Q: What does PBEsol+DMFT give for Ag1 Br6 Cu1 Ir1 (#146) (+2.4% biaxial strain parallel to (0001))?
A: The highest long-lived on-site d-electron moment in the paramagnetic (PM) phase is 0.001 μ_B, the max. d-shell μ_inst is 0.089 μ_B and the m*/m_band is 1.000.

Q: What does PBEsol+DMFT give for Ag1 Co1 W2 (#25) (at 6 gigapascals)?
A: The highest long-lived on-site d-electron moment in the paramagnetic (PM) phase is 0.245 μ_B, the max. d-shell μ_inst is 1.503 μ_B and the m*/m_band is 1.202.

Q: What does PBEsol+DMFT give for Mo1 Se2 (#187) (at 1.5 gigapascals)?
A: The highest long-lived on-site d-electron moment in the paramagnetic (PM) phase is 0.073 μ_B and the max. d-shell μ_inst is 1.746 μ_B.

Q: What does PBEsol+DMFT give for Mn1 Ni7 (#225) (at 4 gigapascals)?
A: The highest long-lived on-site d-electron moment in the paramagnetic (PM) phase is 3.487 μ_B and the max. d-shell μ_inst is 3.654 μ_B.

Task: estimate the PBEsol+DMFT result for As2 Ba3 Cr2 O5 Sc2 (#139).
Answer: highest long-lived on-site d-electron moment in the paramagnetic (PM) phase 3.821 μ_B and max. d-shell μ_inst 4.020 μ_B

Task: estimate the PBEsol+DMFT result for O4 Pd1 Tc1 (#14) (+3% biaxial strain parallel to (001)).
Answer: highest long-lived on-site d-electron moment in the paramagnetic (PM) phase 0.585 μ_B, max. d-shell μ_inst 1.812 μ_B and m*/m_band 1.582

Task: estimate the PBEsol+DMFT result for Hf1 O6 Sr1 Ti2 (#187).
Answer: highest long-lived on-site d-electron moment in the paramagnetic (PM) phase 0.873 μ_B and max. d-shell μ_inst 1.304 μ_B

Q: What does PBEsol+DMFT give for As2 Si2 Ta1 V1 (#99) (+3.6% biaxial strain parallel to (110))?
A: The highest long-lived on-site d-electron moment in the paramagnetic (PM) phase is 0.166 μ_B, the max. d-shell μ_inst is 1.829 μ_B and the m*/m_band is 1.127.

Task: estimate the PBEsol+DMFT result for Cr1 Hf6 Sn2 (#189).
Answer: highest long-lived on-site d-electron moment in the paramagnetic (PM) phase 0.267 μ_B, max. d-shell μ_inst 1.992 μ_B and m*/m_band 1.049

Task: estimate the PBEsol+DMFT result for Fe1 La1 O6 Pb1 Sn1 (#7) (remark: not the ground state).
Answer: highest long-lived on-site d-electron moment in the paramagnetic (PM) phase 4.701 μ_B and max. d-shell μ_inst 4.729 μ_B

Task: estimate the PBEsol+DMFT result for CsRuO3 (R-3m).
Answer: highest long-lived on-site d-electron moment in the paramagnetic (PM) phase 0.259 μ_B, max. d-shell μ_inst 1.618 μ_B and m*/m_band 1.252

Q: What does PBEsol+DMFT give for Fe5 Pd2 Rh1 (#139)?
A: The highest long-lived on-site d-electron moment in the paramagnetic (PM) phase is 2.378 μ_B and the max. d-shell μ_inst is 2.689 μ_B.

Q: What does PBEsol+DMFT give for Mg3NiO4 (Cmmm)?
A: The highest long-lived on-site d-electron moment in the paramagnetic (PM) phase is 1.886 μ_B and the max. d-shell μ_inst is 1.914 μ_B.

Task: estimate the PBEsol+DMFT result for Mn3 S2 Te1 (#186).
Answer: highest long-lived on-site d-electron moment in the paramagnetic (PM) phase 4.829 μ_B and max. d-shell μ_inst 4.846 μ_B

Task: estimate the PBEsol+DMFT result for Sc6RuTe2 (P-62m) (-1.5% uniaxial strain along [1-100]).
Answer: highest long-lived on-site d-electron moment in the paramagnetic (PM) phase 0.066 μ_B, max. d-shell μ_inst 1.477 μ_B and m*/m_band 1.010

Task: estimate the PBEsol+DMFT result for Co2 Pd2 Pt1 (#107).
Answer: highest long-lived on-site d-electron moment in the paramagnetic (PM) phase 1.469 μ_B, max. d-shell μ_inst 1.860 μ_B and m*/m_band 3.083